formula & space group & functional & result \\
\hline
K2CdI2Br2 & Ama2 & r2SCAN+rVV10 & Br 4p orbital occupancy per atom 5.7; occupied Br 4p band center relative to the valence band maximum -1.30 eV \\
Sc4W2In3C3 & C2/c & r2SCAN & In 5p orbital occupancy per atom 2.3; DOS-weighted average of E − E_F over occupied In 5p states -2.74 eV; C 2p orbital occupancy per atom 3.3; DOS-weighted average of E − E_F over occupied C 2p states -3.78 eV \\
Ni5Zn & Pmmn & r2SCAN & Ni 3d orbital occupancy per atom 8.9; DOS-weighted average of E − E_F over occupied Ni 3d states -2.06 eV; Zn 3d orbital occupancy per atom 10; DOS-weighted average of E − E_F over occupied Zn 3d states -7.40 eV \\
KCe2N3 & P6_3/mmc & r2SCAN & K 3p orbital occupancy per atom 6.0; occupied K 3p band center relative to the valence band maximum -13.97 eV; Ce 5d orbital occupancy per atom 1.8; occupied Ce 5d band center relative to the valence band maximum -1.95 eV; Ce 4f orbital occupancy per atom 0.9; occupied Ce 4f band center relative to the valence band maximum -0.79 eV \\
Gd3Mg3HgIn2 & P-62m & r2SCAN & In 5s orbital occupancy per atom 1.3; DOS-weighted average of E − E_F over occupied In 5s states -5.54 eV; In 5p orbital occupancy per atom 2.9; DOS-weighted average of E − E_F over occupied In 5p states -1.49 eV \\
Ce5Si3 & P6_3/mcm & r2SCAN & Ce 5d orbital occupancy per atom 2.2; DOS-weighted average of E − E_F over occupied Ce 5d states -1.80 eV; Ce 4f orbital occupancy per atom 1.1; DOS-weighted average of E − E_F over occupied Ce 4f states -0.47 eV; Si 3p orbital occupancy per atom 2.9; DOS-weighted average of E − E_F over occupied Si 3p states -1.71 eV \\
LaPt4Sn & F-43m & r2SCAN & La 5d orbital occupancy per atom 2.2; DOS-weighted average of E − E_F over occupied La 5d states -3.70 eV; La 4f orbital occupancy per atom 0.3; DOS-weighted average of E − E_F over occupied La 4f states -2.20 eV; Pt 5d orbital occupancy per atom 8.9; DOS-weighted average of E − E_F over occupied Pt 5d states -3.38 eV \\
YNi4Zn & Cmmm & r2SCAN & Y 4d orbital occupancy per atom 2.3; DOS-weighted average of E − E_F over occupied Y 4d states -2.72 eV; Ni 3d orbital occupancy per atom 8.9; DOS-weighted average of E − E_F over occupied Ni 3d states -1.74 eV; Zn 3d orbital occupancy per atom 9.9; DOS-weighted average of E − E_F over occupied Zn 3d states -7.30 eV \\
ZrMn6Ge6 & P6/mmm & r2SCAN & Ge 4p orbital occupancy per atom 2.9; DOS-weighted average of E − E_F over occupied Ge 4p states -3.84 eV \\
PaTa3O10 & Fddd & r2SCAN & O 2p orbital occupancy per atom 4.8; occupied O 2p band center relative to the valence band maximum -2.42 eV \\
MgCu3Al2 & P4/mmm & r2SCAN & Cu 3d orbital occupancy per atom 9.8; DOS-weighted average of E − E_F over occupied Cu 3d states -4.12 eV; Al 3p orbital occupancy per atom 2.7; DOS-weighted average of E − E_F over occupied Al 3p states -4.51 eV \\
HfCoIr & Imma & r2SCAN & Hf 5d orbital occupancy per atom 3.1; DOS-weighted average of E − E_F over occupied Hf 5d states -2.99 eV; Co 3d orbital occupancy per atom 7.7; DOS-weighted average of E − E_F over occupied Co 3d states -2.79 eV; Ir 5d orbital occupancy per atom 7.9; DOS-weighted average of E − E_F over occupied Ir 5d states -3.70 eV \\